Simulation summary

[r²SCAN] Mo (space group #229), in uniaxial strain normal to (111), lateral lattice held (remark: past the first instability in r2SCAN): lowest normal-mode frequency of a small supercell at tensile strain ε = 15% (centre-of-mass translations omitted, negative for an unstable mode) = -0.48 THz, lowest normal-mode frequency of a small supercell at tensile strain ε = 18% (centre-of-mass translations omitted, negative for an unstable mode) = -1.13 THz, lowest normal-mode frequency of a small supercell at tensile strain ε = 27% (centre-of-mass translations omitted, negative for an unstable mode) = -2.61 THz
[BEEF-vdW on rev-vdW-DF2 geometries] bare (001)-oriented monoclinic WO3 surface, ordered monolayer of the carboxylic acid C11H5F17O2 (R-COOH → RCOO* + H*, R = 1H,1H,2H,2H-perfluorodecyl, H* on a surface anion), 3.69 molecules per nm², 2 per cell (remark: not checked against measurements; protons moved, so the layer isn't quite the equation's product): per-molecule reaction energy ΔE_r (from the uncoated surface and gaseous reactant, ΔE_r < 0 favorable) = -1.76 eV
[ωB97M-V//ωB97X-D3(BJ)] the gas-phase dissociative electron attachment e⁻ + TeO2F2 → TeOF2 + O⁻ (remark: not checked against measurements; unsure, as CCSD(T) disagrees): 0 K thermochemical threshold energy = 0.26 eV
[ωB97M-V/SMD//B3LYP-D4 with no outer waters] uncharged aqueous species [RuO3(OH)(H2O)], trigonal bipyramidal, doublet: net atomic charge of ruthenium from intrinsic atomic orbitals = 1.92 e, avg. O(oxo) IAO charge = -0.56 e, sum of IAO atomic charges over the coordinated water molecule = 0.14 e, OH ligand charge (IAO) = -0.36 e, most positive IAO partial charge among the hydrogen atoms = 0.436 e, spin population ρ_s(Ru) = 0.34
[r2SCAN + Boltzmann transport with a constant mean free path] Nb3B4 (space group #71), r2SCAN structure, axes a < b < c (remark: this method missed its lab check): effective carrier density derived from the magnitude of the averaged Hall coefficient at 295 K = 4.76 ×10²² cm⁻³, μ_H/λ at 295 K (mean free path λ in nm) = 1.25 cm2/V·s
[r2SCAN+rVV10] iPrOH adsorbed on bare β-Mo2N(001), coverage 0.69 per nm², intact (remark: the surface is metastable, as it has a lower form): length of the shortest adsorbate-to-surface O-Mo bond = 2.26 Å, largest change in C-O bond length on adsorption = 0.031 Å, largest Δd(C-C) on adsorption = -0.010 Å
[transition-state theory on optB88-vdW//r2SCAN+rVV10 (no better than guessing on published processes)] bare Ru(0001) versus amorphous Si3N4 with 4.3 NH2 and 4.3 NH per nm², initial uptake of bis(ethylcyclopentadienyl)ruthenium after the inhibitor 2,2,6,6-tetramethyl-3,5-heptanedione (enol) (100 Pa; a full layer wherever it stays), precursor at 10 Pa (remark: r2SCAN+rVV10 missed its lab check on sticking probabilities; first steps on ideal surfaces, not a film's selectivity; one patch of a glass that a learned potential made; the slab has a lower form; this approach missed its lab check on selectivity; uptake on Ru(0001) is rough; uptake on Si3N4 is rough): base-10 logarithm of the uptake rate on Ru(0001) relative to Si3N4 at 150 °C = 76.6, base-10 logarithm of the uptake rate on Ru(0001) relative to Si3N4 at 250 °C = 61.8, base-10 logarithm of the uptake rate on Ru(0001) relative to Si3N4 at 350 °C = 51.9
[transition-state theory on RPBE//r2SCAN+rVV10] 2×1-reconstructed Si(001) with rebonded SB steps, otherwise H-terminated, reaction GeH3CH3(g) → GeH2CH3* + H* (dissociative adsorption) at two neighbouring rebonded atoms at a step's foot (bare Si and bare Si), 4.73 nm² cell (remark: r2SCAN+rVV10 missed its lab check on barriers): log₁₀ of the rate of crossing the barrier from the gas, per free site, in s⁻¹, at p = 1 Torr and T = 400 °C = 1.3, log₁₀ of the rate of crossing the barrier from the gas, per free site, in s⁻¹, at p = 1 Torr and T = 600 °C = 1.5, log₁₀ of the rate of crossing the barrier from the gas, per free site, in s⁻¹, at p = 1 Torr and T = 800 °C = 1.7, log₁₀ of the rate of crossing the barrier from the gas, per free site, in s⁻¹, at p = 1 Torr and T = 1000 °C = 1.8
[HSE] zincblende CdS (space group #216), Ru in an interstitial position: nearest-neighbour Ru–S distance, charge state +3 = 2.39 Å, nearest-neighbour Ru–S distance, charge state +2 = 2.40 Å, nearest-neighbour Ru–S distance, charge state +1 = 2.50 Å, nearest-neighbour Ru–S distance, charge state 0 = 2.26 Å
[r²SCAN] amorphous ternary oxide containing gallium and zinc in a mole ratio of 5 to 1, Ga atom (neighbours O at 1.92, 1.94, 1.96, 2.01 and 2.02 Å; nearest metal Ga at 3.00 Å; 3.81 Å from the defect) at an O vacancy (charge +1; the missing O was bonded to 2 Ga and 1 Zn; nearest metals Ga at 1.6 Å, Ga at 1.7 Å, Zn at 2.2 Å, Ga at 2.9 Å and Ga at 3.2 Å) (remark: not checked against measurements; a learned potential made the glass; this method's Ga and In couplings were 30 to 70% too small in two measured radicals; the isotropic part lacks core polarization; this form is never the stable one in HSE06): isotropic average Tr(A)/3 of the ⁶⁹Ga hyperfine tensor = 75.1 MHz, smallest-magnitude ⁶⁹Ga A-tensor principal value = 72.1 MHz, principal ⁶⁹Ga hyperfine coupling constant of intermediate magnitude = 73.0 MHz, ⁶⁹Ga hyperfine tensor eigenvalue of greatest magnitude = 80.2 MHz
[rev-vdW-DF2] gaseous Ga2(dmae)2Cl4 in the saturated vapor over solid Ga2(dmae)2Cl4, molecular crystal, space group P21/c, 2 formula units per primitive cell (remark: this method missed its lab check on differences between like compounds; melting and decomposition are ignored; this method overstates metal-organics' vapor pressures, on average over tenfold; this functional's sublimation energies depend on the pseudopotentials): mole fraction in the saturated vapor at a total pressure of 1 Torr = 0.18
[HSE06 on r2SCAN geometries] amorphous form of InGaZnO4, Ga atom (bonded to 5 O; 3.34 Å from the defect) at an O vacancy holding one H (charge +1; as H on metal; the missing O was bonded to 3 In and 1 Zn; nearest metals In at 2.1 Å, In at 2.3 Å, In at 2.4 Å, Zn at 2.4 Å and Zn at 3.0 Å) (remark: such values missed their lab check; a learned potential made the glass): ⁷¹Ga quadrupolar coupling constant C_Q = -22.5 MHz